Relaxed structures from a DFT study of a C vacancy near the interface of nitrided SiO2 on the polar faces of 4H-SiC

They can include metastable forms and reference structures, such as a clean host or a free molecule. Learned potentials proposed many of the starting structures, and made any amorphous part.

A periodic cell (C82H3N13O62Si122, charge -2), relaxed in r2SCAN:
282
Lattice="11.0972 0 0 -0.4268 11.089 0 -0.4669 -0.38 26.8402" pbc="T T T"
C 7.999 0.748 0.555
C 2.051 2.09 0.728
C 6.354 6.557 0.742
C 3.3 7.316 0.696
C 0.223 7.982 0.688
C 10.145 2.976 0.81
N 8.398 8.856 0.82
N 5.027 1.414 0.934
C 1.235 5.085 0.86
N 5.418 9.601 0.858
N 2.466 10.281 0.944
N 10.565 11.018 0.901
N 7.114 3.652 0.985
N 4.217 4.32 0.98
N 9.274 5.861 0.969
Si 9.746 1.176 1.333
Si 5.039 7.884 1.287
Si 2.008 8.579 1.341
Si 10.058 9.332 1.294
Si 7.12 10.047 1.255
Si 1.596 0.356 1.385
Si 6.7 1.95 1.381
Si 3.786 2.627 1.389
Si 0.782 3.364 1.443
Si 2.96 5.541 1.442
Si 8.073 7.136 1.352
Si 4.158 10.791 1.378
Si 8.79 4.19 1.462
Si 5.869 4.826 1.469
Si -0.143 6.278 1.468
C 9.693 1.174 3.23
C 8.007 7.158 3.169
C 4.994 7.799 3.185
C 2.003 8.521 3.231
C 10.139 9.275 3.199
C 7.139 10.07 3.171
C 1.599 0.405 3.264
C 6.729 1.902 3.262
C 3.744 2.627 3.279
C 0.767 3.355 3.301
C 8.849 4.149 3.317
C 5.883 4.887 3.324
C 2.89 5.587 3.3
C -0.106 6.308 3.304
C 4.159 10.764 3.257
Si 8.843 10.512 3.849
Si 6.297 0.175 3.89
Si 3.31 0.901 3.909
Si 0.314 1.628 3.899
Si 8.423 2.42 3.917
Si 5.465 3.153 3.932
Si 2.472 3.852 3.931
Si 10.567 4.587 3.945
Si 7.604 5.492 3.949
Si 4.589 6.092 3.928
Si 1.594 6.806 3.918
Si 9.691 7.561 3.901
Si 6.709 8.324 3.855
Si 3.724 9.03 3.872
Si 0.728 9.757 3.881
C 6.678 8.231 5.723
C 6.298 0.152 5.79
C 3.307 0.894 5.801
C 0.312 1.604 5.788
C 8.429 2.428 5.807
C 5.487 3.164 5.817
C 2.474 3.833 5.812
C 10.637 4.554 5.812
C 4.515 6.089 5.802
C 1.581 6.8 5.806
C 9.652 7.472 5.756
C 3.704 9.024 5.779
C 0.711 9.728 5.776
C 8.832 10.484 5.751
Si 7.842 6.409 6.213
Si 1.586 0.361 6.396
Si 9.688 1.128 6.393
Si 6.735 1.896 6.421
Si 3.771 2.632 6.421
Si 0.768 3.325 6.417
Si 2.861 5.571 6.421
Si -0.145 6.31 6.393
Si 5.008 7.788 6.394
Si 2.005 8.515 6.415
Si 10.072 9.19 6.384
Si 7.132 9.927 6.378
Si 4.157 10.739 6.408
Si 8.895 4.221 6.479
Si 5.879 4.967 6.498
C 1.584 0.342 8.285
C 9.694 1.078 8.279
C 6.715 1.846 8.32
C 3.736 2.586 8.307
C 0.745 3.311 8.308
C 2.869 5.545 8.311
C -0.14 6.285 8.291
C 7.963 6.947 8.301
C 4.994 7.756 8.311
C 2.005 8.495 8.325
C 10.108 9.219 8.293
C 7.128 9.955 8.29
C 4.145 10.714 8.316
C 8.858 4.04 8.359
C 5.812 4.792 8.393
Si 7.99 0.592 8.92
Si 5.006 1.351 8.939
Si 2.038 2.056 8.89
Si 10.102 2.802 8.89
Si 7.136 3.579 8.95
Si 1.155 5.079 8.893
Si 9.254 5.779 8.941
Si 3.292 7.262 8.95
Si 0.285 7.993 8.937
Si 8.393 8.681 8.878
Si 5.425 9.467 8.934
Si 2.434 10.215 8.947
Si -0.552 10.942 8.915
Si 4.132 4.306 8.973
Si 6.282 6.518 8.951
C 10.099 2.797 10.748
C -0.11 -0.13 10.838
C 7.991 0.605 10.835
C 4.995 1.346 10.847
C 2.046 2.041 10.762
C 1.161 5.082 10.767
C 8.411 8.742 10.819
C 7.139 3.574 10.857
C 4.131 4.302 10.891
C 9.277 5.774 10.864
C 6.266 6.524 10.868
C 3.278 7.249 10.874
C 0.28 7.992 10.864
C 5.413 9.462 10.851
C 2.426 10.206 10.872
Si 0.737 3.308 11.166
Si 9.713 1.11 11.439
Si 6.705 1.848 11.444
Si 8.872 4.037 11.445
Si 7.988 7.02 11.436
Si 7.125 9.966 11.442
Si 1.588 0.366 11.495
Si 3.703 2.575 11.474
Si 5.86 4.801 11.485
Si 2.838 5.519 11.5
Si -0.124 6.252 11.493
Si 4.985 7.729 11.496
Si 1.983 8.472 11.486
Si 10.109 9.248 11.461
Si 4.143 10.703 11.461
C 0.743 3.307 12.896
C 9.728 1.142 13.35
C 6.687 1.857 13.325
C 7.998 7.034 13.318
C 7.111 9.983 13.346
C 3.69 2.585 13.394
C 8.904 4.025 13.38
C 5.904 4.808 13.414
C 4.966 7.703 13.433
C 1.966 8.465 13.386
C 10.11 9.286 13.391
C 4.136 10.689 13.364
C 1.591 0.392 13.505
C 2.824 5.484 13.452
C -0.127 6.231 13.465
Si 6.257 0.133 13.948
Si 0.359 1.814 13.911
Si 8.41 2.333 13.934
Si 2.217 3.714 13.91
Si -0.373 4.36 13.914
Si 7.663 5.308 13.935
Si 3.683 8.962 13.938
Si 8.804 10.525 13.948
Si 3.333 0.862 14.017
Si 5.426 3.104 13.996
Si 9.675 7.56 13.962
Si 6.699 8.24 13.978
Si 4.553 5.944 14.063
Si 1.566 6.713 14.093
Si 0.713 9.723 14.07
C 0.735 3.277 15.217
H 6.712 8.241 15.462
O 8.392 2.164 15.581
O 7.946 5.434 15.562
O 3.485 8.929 15.569
O 8.553 10.706 15.595
N 6.301 0.381 15.704
O 3.638 0.942 15.651
O 4.555 5.667 15.716
N 9.507 7.76 15.685
N 5.381 3.081 15.77
N 0.731 9.418 15.834
N 1.629 6.784 15.884
Si 7.923 0.726 16.196
Si 5.06 1.44 16.299
H 0.717 3.25 16.307
Si 2.129 8.429 16.3
Si 8.981 6.309 16.442
Si 5.015 4.478 16.736
O 10.349 5.434 16.739
Si -0.625 8.764 16.708
Si 0.606 6.25 17.191
O 6.116 5.159 17.737
O 0.026 7.678 17.746
O 7.92 0.847 17.78
O 3.916 3.918 17.84
O 8.214 6.768 17.766
O 2.588 8.423 17.834
O 9.758 9.676 17.847
O 4.904 1.495 17.922
Si 6.867 6.343 18.532
O 1.159 5.653 18.623
O 5.947 7.67 18.711
O 0.267 0.649 18.834
Si 3.994 2.573 18.751
O 2.504 1.985 18.96
Si 10.002 10.463 19.23
Si 7.616 0.377 19.282
O 6.018 10.337 19.338
Si 2.459 8.854 19.366
O 2.065 10.423 19.385
Si 1.71 0.741 19.572
O 8.993 -0.255 19.804
Si 5.527 8.835 19.759
O 7.424 5.814 19.949
Si 0.673 6.379 20.031
O 3.936 8.777 20.01
O 7.408 1.732 20.136
O 10.13 6.219 20.117
O 1.421 7.841 20.105
O 4.615 2.784 20.219
O -0.381 9.816 20.576
Si 8.797 5.523 20.759
O 8.917 3.893 20.861
O 1.405 0.879 21.171
O 6.215 8.455 21.163
Si 7.906 2.711 21.341
O 1.176 5.656 21.395
Si 5.115 2.612 21.744
Si 0.203 10.689 21.841
O 6.533 3.391 21.892
O 5.444 1.076 22.163
O 8.573 6.138 22.224
O 7.599 10.428 22.168
O 8.637 1.842 22.496
Si 6.607 9.212 22.523
O 3.962 3.119 22.737
O 10.517 0.064 22.779
O 1.263 9.93 22.801
Si 8.959 0.339 23.019
Si 1.276 5.795 23.002
O 5.32 9.824 23.274
O 2.329 6.938 23.435
O 1.817 4.381 23.539
Si 7.731 6.607 23.503
O 7.348 8.164 23.455
Si 5.29 0.254 23.556
O 6.393 5.709 23.648
O -0.115 6.148 23.728
O 3.725 0.24 23.868
Si 3.17 3.669 24.031
Si 2.038 10.378 24.167
O 8.609 0.024 24.578
O 4.583 7.329 24.63
O 4.191 4.694 24.743
O 6.149 0.9 24.781
Si 5.286 5.876 24.811
O 8.632 6.53 24.816
Si 2.989 7.534 24.782
O 2.576 9.071 24.917
O 1.509 0.151 25.126
O 2.648 2.54 25.055
Si 10.13 6.064 25.113
O -0.045 2.167 25.218
O 8.29 2.387 25.34
O 10.006 4.476 25.438
Si 7.609 0.895 25.542
Si 1.43 1.669 25.707
Si 9.749 2.929 25.843
O 2.547 6.715 26.11
O -0.278 7.175 26.106
O 6.105 5.885 26.183
H 0.82 4.697 26.61

A periodic cell (C82H3N13O62Si122, charge -2), relaxed in r2SCAN:
282
Lattice="11.0972 0 0 -0.4268 11.089 0 -0.4669 -0.38 26.8402" pbc="T T T"
C 8.003 0.677 0.543
C 2.047 2.037 0.705
C 3.316 7.268 0.716
C 0.236 7.928 0.69
C 10.168 2.901 0.753
C 6.366 6.492 0.777
N 5.018 1.349 0.916
N 7.114 3.577 0.94
C 1.243 5.04 0.863
N 8.399 8.763 0.884
N 5.426 9.537 0.876
N 2.469 10.226 0.941
N 10.568 10.946 0.885
N 4.218 4.261 0.974
N 9.285 5.804 0.972
Si 9.754 1.112 1.307
Si 5.056 7.826 1.317
Si 2.017 8.529 1.35
Si 10.067 9.267 1.306
Si 7.127 9.975 1.273
Si 1.594 0.302 1.368
Si 6.694 1.881 1.357
Si 3.778 2.566 1.372
Si 0.783 3.313 1.423
Si 8.809 4.103 1.392
Si 2.973 5.489 1.446
Si 8.082 7.042 1.426
Si 4.158 10.734 1.377
Si 5.878 4.745 1.462
Si -0.135 6.232 1.473
C 1.591 0.365 3.25
C 9.699 1.111 3.2
C 6.719 1.83 3.232
C 8.897 4.021 3.201
C 5.026 7.741 3.221
C 2.016 8.479 3.24
C 10.148 9.225 3.21
C 7.15 9.995 3.196
C 3.724 2.568 3.259
C 0.765 3.319 3.281
C 5.9 4.787 3.316
C 2.917 5.543 3.308
C -0.094 6.277 3.31
C 8.023 7.017 3.286
C 4.158 10.709 3.259
Si 6.297 0.115 3.888
Si 3.298 0.851 3.9
Si 0.304 1.599 3.883
Si 8.418 2.341 3.889
Si 5.437 3.062 3.918
Si 2.463 3.81 3.921
Si 10.552 4.548 3.926
Si 4.638 6.018 3.933
Si 1.615 6.764 3.92
Si 9.716 7.526 3.925
Si 6.745 8.243 3.886
Si 3.738 8.978 3.881
Si 0.738 9.727 3.882
Si 8.856 10.475 3.852
Si 7.668 5.226 3.953
C 8.359 2.399 5.747
C 6.282 0.097 5.788
C 3.278 0.851 5.793
C 0.281 1.622 5.772
C 5.374 3.022 5.794
C 2.421 3.826 5.802
C 10.483 4.618 5.774
C 4.66 6.006 5.817
C 1.624 6.783 5.808
C 9.753 7.593 5.798
C 6.751 8.206 5.792
C 3.739 8.974 5.786
C 0.746 9.747 5.779
C 8.842 10.501 5.757
Si 8.367 4.538 6.249
Si 1.566 0.383 6.392
Si 9.638 1.183 6.368
Si 6.711 1.853 6.394
Si 3.695 2.584 6.412
Si 0.654 3.381 6.386
Si 2.914 5.541 6.417
Si -0.126 6.299 6.392
Si 5.04 7.738 6.422
Si 2.022 8.506 6.419
Si 10.129 9.287 6.41
Si 7.15 9.96 6.405
Si 4.146 10.712 6.41
Si 5.95 4.7 6.496
Si 8.1 6.953 6.492
C 1.565 0.384 8.28
C 9.661 1.142 8.263
C 6.685 1.88 8.307
C 3.702 2.611 8.301
C 0.698 3.364 8.282
C 8.754 4.161 8.257
C 2.861 5.57 8.305
C -0.152 6.329 8.29
C 4.99 7.78 8.323
C 1.998 8.523 8.326
C 10.109 9.29 8.316
C 7.118 10.01 8.31
C 4.128 10.733 8.316
C 5.794 4.82 8.393
C 7.979 7.099 8.395
Si 10.023 2.907 8.808
Si -0.143 -0.069 8.92
Si 7.964 0.655 8.919
Si 4.98 1.382 8.931
Si 1.998 2.103 8.877
Si 7.114 3.62 8.942
Si 1.137 5.117 8.88
Si 9.239 5.821 8.938
Si 0.275 8.039 8.943
Si 5.413 9.503 8.942
Si 2.413 10.251 8.945
Si 4.113 4.335 8.969
Si 6.268 6.551 8.96
Si 3.28 7.287 8.953
Si 8.402 8.803 8.961
C 10.055 2.866 10.696
C -0.13 -0.07 10.841
C 7.966 0.654 10.834
C 4.97 1.383 10.841
C 2.017 2.089 10.751
C 1.145 5.128 10.756
C 7.114 3.611 10.857
C 4.113 4.339 10.888
C 9.258 5.826 10.861
C 6.259 6.561 10.867
C 3.264 7.286 10.875
C 0.263 8.041 10.869
C 8.403 8.813 10.865
C 5.399 9.5 10.857
C 2.405 10.248 10.871
Si 0.699 3.356 11.14
Si 9.686 1.175 11.421
Si 6.679 1.892 11.444
Si 8.843 4.087 11.434
Si 7.977 7.071 11.445
Si 1.568 0.416 11.492
Si 3.677 2.614 11.466
Si 5.842 4.835 11.486
Si 2.821 5.556 11.495
Si -0.14 6.297 11.488
Si 4.972 7.767 11.499
Si 1.968 8.513 11.488
Si 10.104 9.308 11.479
Si 7.104 10.024 11.461
Si 4.123 10.744 11.461
C 0.711 3.347 12.874
C 9.704 1.193 13.337
C 6.663 1.898 13.325
C 7.982 7.079 13.323
C 3.666 2.624 13.387
C 8.882 4.069 13.371
C 5.885 4.849 13.416
C 2.806 5.522 13.448
C 4.951 7.741 13.434
C 1.952 8.506 13.387
C 10.1 9.334 13.402
C 7.092 10.029 13.357
C 4.118 10.73 13.364
C 1.572 0.436 13.504
C -0.143 6.274 13.46
Si 0.336 1.858 13.897
Si 8.387 2.378 13.931
Si 2.19 3.753 13.892
Si -0.395 4.401 13.901
Si 7.646 5.349 13.934
Si 3.669 9.002 13.938
Si 8.789 10.575 13.946
Si 6.237 0.176 13.952
Si 3.313 0.904 14.016
Si 5.402 3.142 13.994
Si 9.662 7.603 13.963
Si 6.682 8.284 13.983
Si 4.534 5.981 14.068
Si 1.551 6.752 14.09
Si 0.702 9.767 14.077
C 0.714 3.318 15.198
H 6.696 8.281 15.467
O 8.369 2.208 15.579
O 7.942 5.469 15.559
O 3.479 8.967 15.57
O 8.545 10.756 15.592
N 6.284 0.419 15.707
O 3.62 0.979 15.651
O 4.538 5.699 15.722
N 9.501 7.792 15.687
N 5.357 3.114 15.767
N 0.727 9.454 15.839
N 1.623 6.821 15.882
Si 7.908 0.767 16.195
Si 5.042 1.474 16.3
H 0.7 3.292 16.288
Si 2.124 8.463 16.302
Si 8.982 6.336 16.439
Si 5.002 4.506 16.739
O 10.352 5.463 16.731
Si -0.628 8.792 16.709
Si 0.606 6.281 17.19
O 6.123 5.168 17.727
O 0.023 7.707 17.749
O 7.912 0.869 17.78
O 8.226 6.781 17.772
O 2.583 8.454 17.835
O 9.747 9.705 17.841
O 4.897 1.522 17.924
O 3.914 3.946 17.856
Si 6.88 6.342 18.532
O 1.165 5.675 18.615
O 5.957 7.667 18.705
O 0.302 0.653 18.829
Si 4.004 2.602 18.769
O 2.52 2.008 19.005
Si 10.018 10.482 19.223
Si 7.628 0.39 19.283
O 6.047 10.331 19.343
Si 2.473 8.866 19.375
O 2.096 10.438 19.418
Si 1.73 0.751 19.594
O 9.02 -0.208 19.805
Si 5.545 8.829 19.756
O 7.443 5.797 19.941
Si 0.691 6.383 20.036
O 3.955 8.775 20.006
O 7.406 1.741 20.139
O 10.148 6.215 20.127
O 1.439 7.845 20.11
O 4.65 2.815 20.227
O -0.371 9.81 20.558
Si 8.813 5.513 20.76
O 8.941 3.883 20.869
O 1.399 0.874 21.189
O 6.232 8.425 21.154
Si 7.932 2.699 21.348
O 1.204 5.652 21.393
Si 5.148 2.609 21.749
Si 0.213 10.663 21.838
O 6.567 3.379 21.919
O 5.464 1.064 22.147
O 7.61 10.396 22.148
O 8.578 6.128 22.223
O 8.67 1.807 22.483
Si 6.617 9.184 22.514
O 3.998 3.106 22.749
O 10.528 0.008 22.788
O 1.281 9.891 22.78
Si 8.972 0.3 23.008
Si 1.303 5.77 23.003
O 5.324 9.801 23.249
O 2.354 6.91 23.449
Si 5.298 0.232 23.533
O 1.849 4.357 23.535
Si 7.745 6.587 23.511
O 7.347 8.141 23.46
O 6.418 5.677 23.675
O -0.092 6.109 23.726
O 3.731 0.219 23.832
Si 3.198 3.645 24.041
Si 2.058 10.344 24.145
O 8.608 -0.03 24.561
O 4.611 7.298 24.649
O 6.153 0.862 24.769
O 4.214 4.666 24.771
Si 5.314 5.845 24.84
O 8.659 6.515 24.814
Si 3.018 7.509 24.793
O 2.612 9.05 24.905
O 1.527 0.111 25.106
O 2.67 2.507 25.052
Si 10.148 6.024 25.109
O -0.018 2.135 25.157
O 8.303 2.33 25.311
O 10.007 4.432 25.423
Si 7.614 0.842 25.528
Si 1.444 1.629 25.682
Si 9.771 2.871 25.798
O 2.573 6.696 26.124
O -0.255 7.127 26.108
O 6.136 5.863 26.213
H 0.83 4.674 26.613

A periodic cell (C82H3N13O62Si122, charge -1, net moment 1 μB), relaxed in r2SCAN:
282
Lattice="11.0972 0 0 -0.4268 11.089 0 -0.4669 -0.38 26.8402" pbc="T T T"
C 7.988 0.676 0.547
C 2.024 2.039 0.707
C 3.294 7.271 0.706
C 0.215 7.93 0.691
C 10.137 2.913 0.779
C 6.345 6.492 0.765
N 5.002 1.353 0.919
N 7.094 3.579 0.95
C 1.217 5.041 0.861
N 8.379 8.758 0.897
N 5.41 9.542 0.875
N 2.451 10.23 0.943
N 10.544 10.95 0.896
N 4.186 4.259 0.953
N 9.259 5.803 0.994
Si 9.731 1.116 1.313
Si 5.037 7.829 1.301
Si 1.999 8.533 1.344
Si 10.049 9.268 1.307
Si 7.109 9.977 1.273
Si 1.575 0.305 1.365
Si 6.68 1.879 1.354
Si 3.754 2.566 1.359
Si 0.762 3.316 1.424
Si 8.778 4.113 1.415
Si 5.842 4.746 1.428
Si 2.947 5.492 1.428
Si 8.056 7.041 1.428
Si 4.142 10.736 1.371
Si -0.155 6.233 1.471
C 9.681 1.118 3.214
C 6.708 1.83 3.236
C 5.009 7.745 3.211
C 2.002 8.482 3.237
C 10.131 9.224 3.214
C 7.136 9.994 3.201
C 1.575 0.365 3.251
C 3.701 2.567 3.251
C 0.742 3.323 3.287
C 8.848 4.048 3.256
C 5.842 4.784 3.278
C 2.888 5.545 3.294
C -0.113 6.277 3.314
C 7.995 7.012 3.303
C 4.146 10.711 3.256
Si 6.286 0.113 3.886
Si 3.285 0.849 3.894
Si 0.294 1.598 3.886
Si 8.402 2.347 3.899
Si 5.413 3.054 3.893
Si 2.448 3.812 3.913
Si 10.536 4.554 3.923
Si 7.553 5.241 3.937
Si 4.598 6.028 3.904
Si 1.6 6.769 3.912
Si 9.701 7.526 3.924
Si 6.726 8.246 3.889
Si 3.726 8.981 3.874
Si 0.727 9.727 3.881
Si 8.843 10.475 3.855
C 6.295 0.097 5.787
C 3.287 0.853 5.788
C 0.288 1.619 5.777
C 8.376 2.438 5.775
C 5.389 3.024 5.775
C 2.427 3.827 5.796
C 10.501 4.611 5.789
C 4.635 6.019 5.79
C 1.625 6.785 5.801
C 9.765 7.595 5.798
C 6.764 8.177 5.796
C 3.746 8.977 5.781
C 0.752 9.747 5.778
C 8.842 10.505 5.761
Si 1.578 0.38 6.396
Si 9.656 1.176 6.384
Si 6.716 1.85 6.403
Si 3.703 2.583 6.407
Si 0.684 3.362 6.398
Si 8.618 4.442 6.364
Si 5.912 4.723 6.401
Si 2.906 5.543 6.412
Si -0.105 6.316 6.404
Si 5.043 7.74 6.42
Si 2.03 8.51 6.42
Si 10.139 9.293 6.415
Si 7.159 9.948 6.411
Si 4.154 10.713 6.41
Si 8.152 6.93 6.508
C 1.582 0.381 8.281
C 9.679 1.133 8.27
C 6.701 1.874 8.305
C 3.724 2.61 8.291
C 0.72 3.358 8.285
C 8.793 4.14 8.278
C 5.845 4.824 8.322
C 2.881 5.568 8.295
C -0.131 6.326 8.293
C 5.005 7.775 8.316
C 2.014 8.52 8.323
C 10.125 9.286 8.316
C 7.133 10.003 8.309
C 4.143 10.73 8.312
C 8.002 7.088 8.393
Si 10.062 2.881 8.837
Si -0.122 -0.077 8.929
Si 7.981 0.646 8.926
Si 4.996 1.375 8.933
Si 2.022 2.098 8.882
Si 7.13 3.609 8.937
Si 4.145 4.335 8.944
Si 1.161 5.112 8.886
Si 6.288 6.551 8.95
Si 5.427 9.498 8.944
Si 2.43 10.247 8.95
Si 9.267 5.824 8.957
Si 3.296 7.285 8.953
Si 0.295 8.039 8.95
Si 8.42 8.8 8.965
C 2.039 2.086 10.749
C 10.078 2.859 10.706
C -0.111 -0.075 10.843
C 7.984 0.65 10.834
C 4.99 1.379 10.837
C 7.135 3.609 10.843
C 1.166 5.123 10.755
C 4.144 4.339 10.864
C 9.279 5.819 10.863
C 6.278 6.555 10.854
C 3.282 7.283 10.869
C 0.281 8.036 10.869
C 8.421 8.807 10.863
C 5.417 9.496 10.853
C 2.423 10.244 10.869
Si 0.724 3.352 11.149
Si 9.705 1.167 11.431
Si 6.697 1.888 11.444
Si 8.863 4.081 11.443
Si 7.994 7.067 11.447
Si 1.588 0.412 11.498
Si 3.701 2.613 11.461
Si 5.864 4.833 11.484
Si 2.845 5.553 11.491
Si -0.117 6.293 11.497
Si 4.989 7.763 11.497
Si 1.987 8.51 11.491
Si 10.122 9.303 11.486
Si 7.121 10.018 11.464
Si 4.141 10.739 11.463
C 0.73 3.344 12.878
C 9.723 1.188 13.34
C 6.682 1.896 13.32
C 7.998 7.075 13.319
C 3.687 2.624 13.379
C 8.9 4.065 13.371
C 5.903 4.845 13.407
C 2.826 5.517 13.438
C 4.969 7.737 13.428
C 1.97 8.501 13.384
C 10.117 9.33 13.402
C 7.109 10.026 13.356
C 4.136 10.726 13.361
C 1.591 0.432 13.501
C -0.125 6.269 13.459
Si 0.356 1.854 13.902
Si 8.404 2.374 13.934
Si 2.211 3.75 13.893
Si -0.376 4.398 13.907
Si 7.662 5.346 13.935
Si 3.686 8.998 13.938
Si 6.254 0.174 13.954
Si 3.332 0.902 14.013
Si 5.42 3.14 13.995
Si 9.679 7.599 13.966
Si 6.699 8.28 13.984
Si 8.806 10.571 13.952
Si 4.552 5.977 14.064
Si 1.57 6.748 14.091
Si 0.721 9.761 14.08
C 0.735 3.315 15.201
H 6.71 8.275 15.466
O 3.636 0.98 15.643
O 8.385 2.205 15.579
O 7.954 5.467 15.555
O 3.493 8.96 15.567
O 8.558 10.755 15.593
N 6.3 0.42 15.704
O 4.551 5.695 15.712
N 9.511 7.791 15.684
N 5.372 3.114 15.762
N 0.742 9.448 15.836
N 1.638 6.814 15.877
Si 7.922 0.766 16.201
Si 5.056 1.475 16.301
H 0.722 3.289 16.291
Si 2.139 8.457 16.304
Si 8.992 6.336 16.441
Si 5.012 4.505 16.738
O 10.363 5.461 16.72
Si -0.616 8.791 16.709
Si 0.617 6.275 17.188
O 6.131 5.173 17.722
O 0.035 7.702 17.742
O 7.92 0.874 17.783
O 3.92 3.943 17.847
O 8.232 6.783 17.769
O 2.598 8.442 17.835
O 9.758 9.703 17.838
O 4.907 1.525 17.922
Si 6.883 6.349 18.53
O 1.168 5.669 18.615
O 5.96 7.673 18.699
O 0.296 0.657 18.832
Si 4.005 2.601 18.766
O 2.523 2.002 18.992
Si 10.018 10.481 19.224
Si 7.628 0.391 19.286
O 6.042 10.337 19.338
Si 2.476 8.863 19.373
O 2.09 10.433 19.401
Si 1.73 0.749 19.587
O 9.016 -0.22 19.804
Si 5.545 8.834 19.752
O 7.442 5.802 19.939
Si 0.69 6.381 20.034
O 3.956 8.778 20.008
O 7.41 1.74 20.145
O 10.148 6.217 20.124
O 1.44 7.842 20.106
O 4.642 2.817 20.227
O -0.371 9.809 20.559
Si 8.811 5.519 20.759
O 8.936 3.89 20.876
O 6.237 8.432 21.149
O 1.408 0.87 21.185
Si 7.927 2.705 21.353
O 1.199 5.651 21.393
Si 5.138 2.613 21.75
Si 0.211 10.666 21.835
O 6.559 3.381 21.921
O 5.449 1.068 22.151
O 8.574 6.141 22.22
O 7.599 10.411 22.156
O 8.662 1.82 22.496
Si 6.609 9.193 22.51
O 10.525 0.021 22.782
O 3.991 3.111 22.755
O 1.272 9.893 22.787
Si 8.97 0.311 23.008
Si 1.296 5.773 23.001
O 5.309 9.801 23.244
O 2.346 6.915 23.447
Si 5.284 0.231 23.531
O 1.839 4.362 23.542
Si 7.733 6.599 23.502
O 7.337 8.153 23.463
O 6.404 5.69 23.668
O -0.099 6.111 23.73
O 3.72 0.222 23.849
Si 3.188 3.65 24.043
Si 2.044 10.348 24.149
O 8.614 -0.016 24.568
O 4.597 7.306 24.672
O 6.142 0.854 24.773
O 4.204 4.67 24.779
Si 5.303 5.851 24.833
O 8.643 6.521 24.812
Si 3.002 7.514 24.792
O 2.591 9.053 24.918
O 1.509 0.117 25.111
O 2.65 2.516 25.059
Si 10.132 6.031 25.102
O -0.048 2.141 25.182
O 8.276 2.34 25.332
O 9.983 4.444 25.442
Si 7.602 0.842 25.523
Si 1.423 1.636 25.678
Si 9.741 2.885 25.811
O 2.545 6.696 26.121
O -0.277 7.129 26.115
O 6.136 5.863 26.207
H 0.797 4.669 26.611
